Relaxed structures from a DFT study of Zn on Al's site next to interstitial H in AlN (P63mc)

They can include metastable forms and reference structures, such as a clean host or a free molecule. Learned potentials proposed many of the starting structures, and made any amorphous part.

A periodic cell (Al79HN80Zn, charge -2), relaxed in HSE06:
161
Lattice="-12.4285 0 0 6.2142 -5.3817 9.9579 -1.5536 13.4542 0" pbc="T T T"
Al -12.418 1.763 0.002
Al -9.336 1.765 0.004
Al -3.105 1.796 0.002
Al -10.873 4.471 0.001
Al -9.34 7.2 -0.001
Al -3.092 7.203 0.001
Al -11.007 9.942 0.04
Al -6.212 12.553 0.005
Al -3.126 12.569 0
Al -1.432 9.933 0.053
Al -12.426 12.417 0.056
H -12.429 10.762 0.627
N -7.75 -0.903 1.9
N -4.675 -0.901 1.905
N -10.767 -0.801 1.922
N -1.653 -0.837 1.861
N -9.307 1.819 1.904
N -6.213 1.792 1.894
N -3.115 1.812 1.901
N -0.003 1.803 1.908
N -10.873 4.48 1.901
N -7.763 4.489 1.889
N -4.667 4.482 1.889
N -1.553 4.485 1.898
N -3.122 7.15 1.901
N -9.318 7.168 1.902
N -6.216 7.178 1.896
N 0.013 7.156 1.895
N -1.58 9.723 1.918
N -7.762 9.863 1.901
N -4.667 9.866 1.901
N -10.841 9.846 1.963
Al -10.864 0.916 2.501
Al -7.773 0.889 2.477
Al -4.656 0.893 2.478
Al -1.559 0.891 2.487
Al -9.314 3.594 2.482
Al -6.216 3.583 2.474
Al -3.11 3.594 2.481
Al -0.002 3.587 2.489
Al -10.874 6.274 2.484
Al -7.766 6.279 2.476
Al -4.666 6.272 2.477
Al -1.551 6.284 2.479
Al -9.309 8.964 2.496
Al -6.21 8.976 2.482
Al -3.117 8.954 2.494
Al -0.006 8.969 2.498
Al -10.881 11.665 2.501
Al -7.769 11.656 2.49
Al -4.654 11.667 2.486
Zn -1.542 11.653 2.513
N -9.314 -1.791 4.412
N -6.213 -1.797 4.395
N -3.109 -1.795 4.397
N -7.771 0.894 4.382
N -4.656 0.894 4.382
N -1.557 0.903 4.399
N 1.556 0.918 4.413
N -9.319 3.593 4.381
N -6.215 3.583 4.372
N -3.107 3.59 4.38
N -0.002 3.592 4.394
N -7.767 6.278 4.373
N -4.663 6.275 4.376
N -1.551 6.275 4.381
N 1.553 6.273 4.384
N -9.31 8.966 4.399
N -6.213 8.971 4.382
N -3.12 8.964 4.401
N 0.002 8.96 4.408
N -0.002 -1.79 4.558
Al -7.767 -0.899 4.982
Al -4.658 -0.9 4.977
Al -1.552 -0.897 4.995
Al 1.552 -0.891 4.987
Al -9.318 1.801 4.983
Al -6.214 1.785 4.959
Al -3.108 1.798 4.979
Al -0.003 1.795 4.985
Al -7.766 4.486 4.966
Al -4.662 4.483 4.964
Al -1.558 4.486 4.981
Al 1.557 4.483 4.98
Al -9.323 7.174 4.967
Al -6.214 7.177 4.965
Al -3.105 7.176 4.964
Al 0 7.173 4.978
Al -7.762 9.862 4.984
Al -4.661 9.865 4.984
Al -1.557 9.868 4.985
Al 1.553 9.865 4.972
N -6.213 1.773 6.846
N -7.764 4.487 6.85
N -4.664 4.484 6.848
N -9.335 7.181 6.85
N -6.215 7.172 6.85
N -6.208 -3.594 6.881
N -3.111 -3.594 6.886
N 0 -3.604 6.901
N 3.106 -3.587 6.878
N -7.76 -0.9 6.884
N -4.662 -0.902 6.879
N -1.575 -0.884 6.907
N 1.571 -0.879 6.903
N -3.115 1.805 6.883
N -0.004 1.799 6.888
N 3.117 1.804 6.883
N -1.56 4.483 6.882
N 1.558 4.481 6.877
N -3.093 7.177 6.85
N 0.001 7.169 6.876
Al 0.001 -1.79 7.436
Al -6.214 3.571 7.439
Al -4.65 6.284 7.44
Al -6.211 -1.803 7.473
Al -3.113 -1.802 7.477
Al 3.11 -1.794 7.469
Al -7.763 0.896 7.469
Al -4.664 0.894 7.466
Al -1.563 0.907 7.477
Al 1.561 0.91 7.473
Al -3.129 3.602 7.494
Al -0.001 3.595 7.475
Al 3.127 3.602 7.491
Al -7.78 6.286 7.45
Al -1.555 6.281 7.469
Al 1.555 6.278 7.466
Al -6.214 8.946 7.493
Al -3.107 8.961 7.471
Al 0.002 8.964 7.469
Al 3.106 8.967 7.463
N -6.209 3.496 9.285
N -7.844 6.323 9.297
N -4.583 6.319 9.287
N -4.662 -4.523 9.378
N -1.546 -4.477 9.371
N 1.557 -4.485 9.372
N 4.651 -4.466 9.354
N -6.212 -1.807 9.372
N -3.11 -1.808 9.374
N 0.001 -1.785 9.356
N 3.105 -1.792 9.37
N -4.655 0.875 9.365
N -1.562 0.91 9.376
N 1.557 0.914 9.372
N 4.657 0.88 9.367
N -3.146 3.612 9.388
N -0.003 3.598 9.372
N 3.136 3.608 9.375
N -1.542 6.283 9.364
N 1.536 6.279 9.354
Al 0.001 -3.581 9.946
Al -1.558 -0.896 9.943
Al 1.553 -0.887 9.943
Al -6.213 1.778 9.948
Al 4.662 -0.907 9.957
Al -0.001 1.806 9.954
Al -1.577 4.489 9.957
Al 1.578 4.491 9.956
Al -3.097 7.179 9.951

A periodic cell (Al79HN80Zn, charge +1, net moment 1 μB), relaxed in HSE06:
161
Lattice="-12.4285 0 0 6.2142 -5.3817 9.9579 -1.5536 13.4542 0" pbc="T T T"
Al -12.457 1.83 0.021
Al -6.204 1.789 0.003
Al -3.108 1.8 0.003
Al -10.894 4.518 0.003
Al -7.769 4.498 0.004
Al -1.561 4.493 0.001
Al -12.436 7.186 0.002
Al -9.326 7.177 0
Al -6.21 7.177 0.007
Al -3.11 7.174 0.004
Al -10.87 9.858 -0.001
Al -7.76 9.852 0.005
Al -4.658 9.868 0.007
Al -1.556 9.86 0.005
Al -12.416 12.51 0.016
Al -6.21 12.551 0
Al -3.105 12.559 0.005
H -9.361 1.788 1.145
N -10.869 -0.889 1.904
N -7.768 -0.895 1.897
N -4.659 -0.896 1.903
N -1.55 -0.892 1.905
N -6.224 1.788 1.898
N -3.105 1.796 1.897
N 0.009 1.794 1.907
N -10.873 4.486 1.904
N -7.778 4.479 1.902
N -4.668 4.475 1.897
N -1.551 4.48 1.9
N -9.324 7.174 1.9
N -6.215 7.174 1.909
N -3.107 7.173 1.906
N 0 7.177 1.9
N -10.873 9.872 1.899
N -7.765 9.861 1.908
N -4.658 9.868 1.912
N -1.552 9.866 1.905
N -9.33 1.791 2.152
Al -4.657 0.901 2.485
Al -1.559 0.902 2.492
Al -6.22 3.585 2.494
Al -3.108 3.59 2.49
Al 0.001 3.594 2.503
Al -10.879 6.286 2.494
Al -7.771 6.281 2.487
Al -4.661 6.27 2.48
Al -1.549 6.276 2.485
Al -9.323 8.967 2.486
Al -6.21 8.968 2.493
Al -3.105 8.966 2.49
Al 0.005 8.968 2.486
Al -10.869 11.658 2.5
Al -7.765 11.655 2.482
Al -4.659 11.663 2.49
Al -1.554 11.656 2.487
Al -10.928 0.866 2.572
Al -7.722 0.865 2.552
Al -9.327 3.647 2.558
N -9.322 -1.792 4.397
N -6.222 -1.79 4.378
N -3.106 -1.788 4.399
N 0.007 -1.79 4.381
N -7.762 0.892 4.428
N -4.663 0.909 4.38
N -1.552 0.908 4.386
N 1.541 0.89 4.441
N -9.324 3.599 4.433
N -6.22 3.587 4.393
N -3.106 3.588 4.389
N 0.005 3.587 4.398
N -7.772 6.275 4.386
N -4.661 6.267 4.377
N -1.544 6.271 4.381
N 1.554 6.278 4.394
N -9.324 8.967 4.385
N -6.209 8.971 4.408
N -3.103 8.967 4.4
N 0.008 8.966 4.383
Al -3.102 7.153 4.949
Al -7.77 -0.903 4.998
Al -4.676 -0.882 4.952
Al -1.54 -0.884 4.959
Al 1.554 -0.906 5.005
Al -9.323 1.795 5.008
Al -6.211 1.8 4.996
Al -3.108 1.797 4.979
Al -0.008 1.801 5.006
Al -7.764 4.488 4.999
Al -4.661 4.477 4.977
Al -1.552 4.481 4.98
Al 1.547 4.492 5.004
Al -9.322 7.174 4.978
Al -6.212 7.158 4.951
Al 0.001 7.174 4.978
Al -7.779 9.874 4.952
Al -4.65 9.872 4.966
Al -1.537 9.869 4.955
Al 1.555 9.864 4.978
N -4.69 -0.872 6.843
N -3.099 7.136 6.842
N -6.227 -3.576 6.855
N -3.09 -3.578 6.912
N 0.026 -3.582 6.85
N 3.113 -3.588 6.879
N -7.773 -0.898 6.891
N -1.533 -0.877 6.852
N 1.554 -0.902 6.897
N -6.22 1.802 6.889
N -3.108 1.79 6.88
N 0.001 1.799 6.896
N 3.104 1.795 6.899
N -7.767 4.486 6.893
N -4.66 4.476 6.878
N -1.549 4.474 6.88
N 1.552 4.489 6.897
N -9.316 7.177 6.882
N -6.211 7.154 6.855
N 0.002 7.174 6.881
Al -6.247 8.947 7.341
Al -3.118 -1.701 7.38
Al -3.034 8.913 7.375
Al -6.219 -1.784 7.463
Al -0.002 -1.795 7.465
Al 3.106 -1.796 7.476
Al -7.77 0.9 7.476
Al -4.67 0.913 7.47
Al -1.55 0.908 7.475
Al 1.552 0.896 7.48
Al -6.214 3.591 7.477
Al -3.104 3.584 7.468
Al 0.003 3.589 7.482
Al 3.106 3.589 7.479
Al -7.77 6.274 7.468
Al -4.653 6.264 7.455
Al -1.543 6.26 7.466
Al 1.556 6.281 7.475
Al 0.012 8.967 7.464
Al 3.105 8.97 7.461
N -4.789 -4.561 9.278
N -1.444 -4.583 9.277
Zn -3.022 -3.535 9.257
N -3.136 -1.648 9.28
N 1.564 -4.488 9.367
N 4.667 -4.482 9.366
N -6.215 -1.785 9.366
N -0.017 -1.804 9.367
N 3.104 -1.795 9.374
N -4.674 0.919 9.369
N -1.551 0.906 9.374
N 1.551 0.892 9.379
N 4.658 0.9 9.375
N -6.216 3.596 9.375
N -3.104 3.587 9.37
N 0.008 3.585 9.38
N 3.107 3.589 9.379
N -7.766 6.279 9.372
N -4.654 6.273 9.36
N -1.538 6.255 9.369
N 1.561 6.281 9.376
Al 1.546 -0.902 9.957
Al -3.089 7.14 9.956

A periodic cell (Al79HN80Zn), relaxed in HSE06:
161
Lattice="-12.4285 0 0 6.2142 -5.3817 9.9579 -1.5536 13.4542 0" pbc="T T T"
Al -6.209 7.18 0.001
Al -3.108 7.172 0
Al -7.765 9.858 -0.001
Al -4.659 9.869 0
Al -1.559 9.861 0
H -9.324 1.795 1.167
N -10.874 -0.893 1.898
N -7.768 -0.893 1.897
N -4.66 -0.896 1.899
N -1.554 -0.894 1.9
N -6.219 1.791 1.9
N -3.107 1.798 1.898
N 0.005 1.792 1.901
N -10.871 4.485 1.903
N -7.772 4.483 1.901
N -4.664 4.479 1.897
N -1.55 4.481 1.898
N -9.323 7.174 1.896
N -6.212 7.176 1.902
N -3.106 7.173 1.901
N 0 7.176 1.898
N -10.874 9.871 1.895
N -7.767 9.861 1.901
N -4.659 9.867 1.902
N -1.555 9.862 1.901
N -9.321 1.794 2.175
Al -4.657 0.901 2.482
Al -1.557 0.902 2.483
Al -6.217 3.586 2.49
Al -3.107 3.589 2.487
Al 0.003 3.587 2.491
Al -10.878 6.283 2.488
Al -7.768 6.282 2.482
Al -4.66 6.273 2.48
Al -1.55 6.276 2.483
Al -9.325 8.968 2.482
Al -6.212 8.97 2.488
Al -3.109 8.967 2.488
Al 0.003 8.969 2.482
Al -10.875 11.663 2.488
Al -7.768 11.656 2.477
Al -4.66 11.661 2.486
Al -1.554 11.657 2.478
Al -10.928 0.866 2.552
Al -7.715 0.866 2.551
Al -9.322 3.649 2.554
N -9.321 -1.792 4.391
N -6.22 -1.792 4.374
N -3.107 -1.792 4.392
N 0.005 -1.792 4.375
N -7.756 0.89 4.431
N -4.661 0.905 4.381
N -1.553 0.905 4.382
N 1.541 0.89 4.432
N -9.323 3.602 4.433
N -6.218 3.588 4.392
N -3.106 3.589 4.388
N 0.004 3.587 4.393
N -7.773 6.276 4.381
N -4.661 6.271 4.375
N -1.548 6.274 4.38
N 1.552 6.279 4.39
N -9.326 8.966 4.379
N -6.213 8.97 4.393
N -3.108 8.968 4.393
N 0.004 8.967 4.379
Al -7.767 -0.906 4.995
Al -4.67 -0.89 4.958
Al -1.544 -0.889 4.958
Al 1.553 -0.907 4.995
Al -9.322 1.794 4.998
Al -6.206 1.799 4.996
Al -3.107 1.795 4.977
Al -0.008 1.799 4.997
Al -7.762 4.491 4.996
Al -4.66 4.482 4.976
Al -1.552 4.484 4.977
Al 1.546 4.493 4.998
Al -9.322 7.176 4.977
Al -6.214 7.165 4.958
Al -3.106 7.162 4.957
Al -0.001 7.177 4.976
Al -7.777 9.87 4.957
Al -4.66 9.867 4.981
Al -1.545 9.87 4.957
Al 1.553 9.865 4.974
N -6.236 -3.579 6.847
N 0.022 -3.579 6.846
N -4.681 -0.881 6.848
N -1.533 -0.88 6.848
N -6.218 7.15 6.848
N -3.103 7.149 6.847
N -3.107 -3.587 6.904
N 3.107 -3.587 6.873
N -7.77 -0.9 6.889
N 1.556 -0.9 6.889
N -6.215 1.8 6.889
N -3.106 1.791 6.878
N 0.001 1.8 6.89
N 3.106 1.793 6.892
N -7.767 4.483 6.889
N -4.66 4.48 6.877
N -1.551 4.478 6.877
N 1.551 4.489 6.892
N -9.32 7.176 6.879
N -0.001 7.176 6.878
Al -3.107 -1.726 7.412
Al -6.271 8.936 7.412
Al -3.05 8.935 7.411
Al -6.213 -1.795 7.464
Al -0.001 -1.795 7.464
Al 3.107 -1.797 7.474
Al -7.767 0.896 7.472
Al -4.664 0.903 7.472
Al -1.549 0.903 7.473
Al 1.553 0.895 7.473
Al -6.213 3.591 7.476
Al -3.106 3.586 7.467
Al 0 3.59 7.478
Al 3.105 3.588 7.474
Al -7.771 6.274 7.473
Al -4.66 6.275 7.458
Al -1.551 6.269 7.468
Al 1.553 6.283 7.473
Al 0.006 8.972 7.467
Al 3.101 8.972 7.468
N -4.784 -4.557 9.291
N -1.43 -4.558 9.291
Zn -3.106 -3.586 9.322
N -3.108 -1.648 9.292
N 1.568 -4.482 9.367
N 4.646 -4.481 9.367
N -6.21 -1.794 9.366
N -0.004 -1.796 9.365
N 3.108 -1.792 9.371
N -4.672 0.913 9.369
N -1.543 0.914 9.372
N 1.554 0.894 9.373
N 4.66 0.897 9.372
N -6.216 3.593 9.373
N -3.107 3.588 9.367
N 0.006 3.589 9.374
N 3.104 3.583 9.373
N -7.778 6.263 9.372
N -4.661 6.28 9.36
N -1.544 6.26 9.368
N 1.554 6.28 9.371
Al -6.219 -3.594 9.949
Al 0.005 -3.595 9.948
Al -1.556 -0.887 9.95
Al -6.222 7.172 9.947
Al -3.098 7.171 9.945
Al 3.107 -3.586 9.956
Al -4.659 -0.886 9.951
Al 1.55 -0.901 9.954
Al 4.664 -0.899 9.954
Al -6.218 1.8 9.956
Al -3.109 1.794 9.952
Al -4.66 4.489 9.952
Al -0.001 7.177 9.952
Al 3.107 7.179 9.954

A periodic cell (Al79HN80Zn), relaxed in HSE06:
161
Lattice="-12.4285 0 0 6.2142 -5.3817 9.9579 -1.5536 13.4542 0" pbc="T T T"
Al -3.097 1.789 0
N -10.655 -0.814 1.773
N -7.729 -0.899 1.884
N -4.689 -0.895 1.886
N -1.687 -0.837 1.851
N -9.313 1.792 1.893
N -6.212 1.793 1.89
N -3.112 1.806 1.898
N 0.001 1.778 1.889
N -10.871 4.472 1.896
N -7.764 4.481 1.893
N -4.663 4.476 1.893
N -1.547 4.475 1.894
N -3.114 7.135 1.89
N -9.318 7.167 1.895
N -6.211 7.169 1.898
N 0.014 7.159 1.895
N -1.557 9.746 1.86
N -10.871 9.864 1.889
N -7.765 9.858 1.894
N -4.659 9.86 1.897
H -0.498 11.936 1.877
Al -10.87 0.925 2.49
Al -7.756 0.894 2.478
Al -4.66 0.898 2.478
Al -1.568 0.896 2.489
Al -9.313 3.585 2.481
Al -6.213 3.581 2.479
Al -3.107 3.589 2.481
Al 0.002 3.578 2.481
Al -10.869 6.266 2.484
Al -7.764 6.272 2.481
Al -4.666 6.26 2.483
Al -1.544 6.268 2.479
Al -3.116 8.913 2.473
Al -9.318 8.957 2.48
Al -6.212 8.961 2.484
Al 0.001 8.955 2.488
Al -10.78 11.639 2.492
Al -7.759 11.652 2.484
Al -4.716 11.67 2.475
Zn -2.005 11.434 2.717
N -9.317 -1.798 4.379
N -6.213 -1.799 4.383
N -3.106 -1.794 4.384
N -7.765 0.889 4.38
N -4.659 0.892 4.382
N -1.554 0.891 4.394
N 1.555 0.881 4.379
N -9.317 3.578 4.381
N -6.213 3.58 4.38
N -3.103 3.584 4.381
N 0.005 3.575 4.381
N -7.763 6.273 4.383
N -4.658 6.271 4.385
N -1.545 6.27 4.38
N 1.561 6.269 4.383
N -9.32 8.964 4.38
N -6.209 8.965 4.386
N -3.099 8.961 4.38
N 0.004 8.962 4.391
N -0.012 -1.807 4.579
Al -7.762 -0.9 4.979
Al -4.661 -0.9 4.976
Al -1.57 -0.885 5.033
Al 1.557 -0.907 4.997
Al -9.317 1.784 4.971
Al -6.212 1.787 4.97
Al -3.107 1.791 4.973
Al 0.001 1.783 4.977
Al -7.764 4.478 4.97
Al -4.658 4.474 4.965
Al -1.548 4.476 4.969
Al 1.558 4.474 4.968
Al -9.317 7.169 4.97
Al -6.21 7.17 4.97
Al -3.099 7.166 4.965
Al 0.008 7.166 4.971
Al -1.544 9.837 5.026
Al -7.767 9.862 4.966
Al -4.65 9.864 4.966
Al 1.555 9.859 4.976
N -6.213 -3.588 6.862
N -3.093 -3.587 6.866
N 0.008 -3.615 6.914
N 3.112 -3.592 6.874
N -7.764 -0.902 6.875
N -4.66 -0.902 6.876
N -1.567 -0.89 6.918
N 1.571 -0.898 6.894
N -6.211 1.786 6.87
N -3.105 1.79 6.875
N 0.005 1.786 6.877
N 3.112 1.786 6.87
N -7.763 4.48 6.871
N -4.655 4.471 6.86
N -1.547 4.476 6.869
N 1.559 4.475 6.866
N -9.314 7.17 6.87
N -6.205 7.172 6.875
N -3.093 7.169 6.861
N 0.011 7.167 6.87
Al -4.64 6.263 7.43
Al -6.207 8.981 7.433
Al -6.212 -1.798 7.463
Al -3.111 -1.798 7.477
Al 0.004 -1.801 7.453
Al 3.115 -1.8 7.473
Al -7.764 0.892 7.463
Al -4.658 0.893 7.463
Al -1.553 0.902 7.479
Al 1.56 0.893 7.47
Al -6.209 3.581 7.456
Al -3.102 3.582 7.459
Al 0.007 3.581 7.461
Al 3.111 3.581 7.457
Al -7.763 6.272 7.46
Al -1.542 6.27 7.455
Al 1.561 6.268 7.456
Al -3.105 8.957 7.471
Al 0.013 8.956 7.476
Al 3.113 8.966 7.457
N -4.649 -4.46 9.326
N -4.624 6.263 9.32
N 1.56 6.267 9.349
N -1.552 -4.493 9.368
N 1.566 -4.492 9.371
N 4.669 -4.484 9.351
N -6.21 -1.797 9.363
N -3.105 -1.796 9.372
N 0.005 -1.799 9.361
N 3.114 -1.799 9.369
N -4.656 0.892 9.363
N -1.548 0.899 9.374
N 1.556 0.893 9.367
N 4.667 0.893 9.363
N -6.204 3.583 9.352
N -3.1 3.581 9.361
N 0.006 3.582 9.362
N 3.109 3.581 9.353
N -7.745 6.284 9.368
N -1.54 6.269 9.353
Al -6.16 7.198 9.827
Al -6.211 -3.593 9.942
Al 0.008 -3.592 9.946
Al -1.546 -0.9 9.947
Al 1.557 -0.904 9.949
Al 3.111 1.787 9.949
Al -4.654 4.479 9.939
Al -1.546 4.478 9.948
Al 1.561 4.48 9.948
Al 4.667 4.477 9.95
Al -3.087 7.166 9.941
Al 0.01 7.167 9.946
Al 3.109 7.175 9.949
Al -3.099 -3.585 9.95
Al -4.659 -0.901 9.954
Al 4.666 -0.901 9.953
Al -6.208 1.792 9.953
Al -3.104 1.789 9.954
Al 0.006 1.791 9.956

A periodic cell (Al79HN80Zn, charge -1, net moment 1 μB), relaxed in HSE06:
161
Lattice="-12.4285 0 0 6.2142 -5.3817 9.9579 -1.5536 13.4542 0" pbc="T T T"
Al -9.327 1.787 0.002
Al -3.103 1.794 0.002
Al -3.105 7.184 0
Al -10.901 9.881 0.001
Al -1.538 9.871 0.005
Al -12.425 12.542 0.006
Al -9.319 12.556 -0.001
Al -6.211 12.553 0.002
Al -3.118 12.564 0.005
H -12.488 10.797 0.91
N -7.749 -0.902 1.899
N -4.674 -0.901 1.9
N -10.767 -0.825 1.877
N -1.652 -0.837 1.859
N -9.31 1.813 1.9
N -6.213 1.793 1.894
N -3.114 1.812 1.9
N 0 1.799 1.899
N -10.872 4.481 1.899
N -7.763 4.489 1.892
N -4.666 4.484 1.892
N -1.552 4.486 1.898
N -9.318 7.172 1.898
N -6.214 7.178 1.897
N -3.118 7.156 1.899
N 0.014 7.155 1.897
N -1.56 9.736 1.875
N -10.858 9.855 1.92
N -7.764 9.863 1.898
N -4.662 9.865 1.897
Al -10.867 0.908 2.491
Al -7.768 0.893 2.48
Al -4.657 0.894 2.48
Al -1.561 0.894 2.485
Al -9.315 3.593 2.483
Al -6.214 3.584 2.478
Al -3.11 3.594 2.482
Al 0 3.586 2.486
Al -10.87 6.272 2.486
Al -7.764 6.279 2.48
Al -4.665 6.273 2.482
Al -1.552 6.281 2.482
Al -9.311 8.964 2.491
Al -6.209 8.973 2.484
Al -3.111 8.958 2.489
Al -0.004 8.953 2.495
Al -10.866 11.672 2.497
Al -7.765 11.658 2.489
Al -4.657 11.669 2.484
Zn -1.564 11.666 2.524
N -9.315 -1.792 4.4
N -6.213 -1.795 4.391
N -3.108 -1.793 4.393
N -7.767 0.895 4.384
N -4.659 0.896 4.384
N -1.555 0.901 4.394
N 1.556 0.904 4.397
N -9.319 3.591 4.384
N -6.214 3.586 4.38
N -3.107 3.591 4.384
N 0 3.588 4.388
N -7.767 6.279 4.38
N -4.662 6.277 4.383
N -1.552 6.277 4.384
N 1.556 6.275 4.386
N -9.317 8.968 4.39
N -6.212 8.971 4.385
N -3.11 8.965 4.393
N 0.002 8.963 4.397
N 0.001 -1.794 4.548
Al -7.766 -0.898 4.979
Al -4.657 -0.898 4.975
Al -1.551 -0.898 4.993
Al 1.552 -0.896 4.992
Al -9.319 1.795 4.974
Al -6.214 1.79 4.967
Al -3.106 1.795 4.974
Al -0.001 1.791 4.977
Al -7.766 4.486 4.969
Al -4.661 4.484 4.968
Al -1.554 4.485 4.975
Al 1.555 4.482 4.973
Al -9.321 7.175 4.971
Al -6.213 7.177 4.969
Al -3.106 7.176 4.971
Al 0.001 7.174 4.977
Al -7.765 9.866 4.976
Al -4.656 9.869 4.976
Al -1.554 9.868 4.991
Al 1.551 9.867 4.975
N -6.212 -3.588 6.873
N -3.106 -3.589 6.878
N 0.001 -3.607 6.901
N 3.107 -3.588 6.877
N -7.763 -0.897 6.88
N -4.662 -0.898 6.878
N -1.569 -0.887 6.902
N 1.57 -0.886 6.901
N -6.213 1.787 6.864
N -3.11 1.799 6.877
N 0 1.795 6.881
N 3.113 1.797 6.875
N -7.766 4.485 6.864
N -4.661 4.483 6.862
N -1.555 4.484 6.876
N 1.554 4.482 6.87
N -9.325 7.177 6.864
N -6.214 7.176 6.864
N -3.103 7.173 6.867
N 0.001 7.171 6.875
Al 0.001 -1.794 7.44
Al -6.213 3.583 7.45
Al -6.212 -1.796 7.467
Al -3.11 -1.795 7.472
Al 3.111 -1.794 7.471
Al -7.766 0.898 7.466
Al -4.661 0.896 7.464
Al -1.557 0.902 7.471
Al 1.558 0.903 7.47
Al -3.112 3.592 7.469
Al 0.001 3.59 7.466
Al 3.111 3.591 7.464
Al -7.771 6.282 7.457
Al -4.658 6.279 7.451
Al -1.553 6.279 7.466
Al 1.555 6.276 7.462
Al -6.214 8.967 7.466
Al -3.108 8.964 7.471
Al 0.003 8.964 7.472
Al 3.108 8.97 7.462
N -6.208 3.561 9.331
N -7.792 6.293 9.337
N -4.637 6.286 9.332
N -4.662 -4.485 9.357
N -1.555 -4.486 9.372
N 1.558 -4.487 9.372
N 4.66 -4.474 9.353
N -6.213 -1.795 9.367
N -3.109 -1.797 9.371
N 0 -1.793 9.357
N 3.11 -1.793 9.37
N -4.658 0.892 9.364
N -1.555 0.904 9.371
N 1.554 0.904 9.37
N 4.66 0.895 9.366
N -3.116 3.594 9.37
N -0.001 3.591 9.366
N 3.107 3.59 9.355
N -1.551 6.279 9.364
N 1.546 6.275 9.352
Al 0.001 -3.587 9.948
Al -1.552 -0.897 9.945
Al 1.552 -0.896 9.946
Al -6.213 -3.595 9.955
Al -4.66 -0.9 9.956
Al 4.662 -0.898 9.956
Al -6.212 1.79 9.954
Al -3.111 1.8 9.955
Al 0.001 1.799 9.955
Al -1.558 4.487 9.955
Al 1.56 4.488 9.954
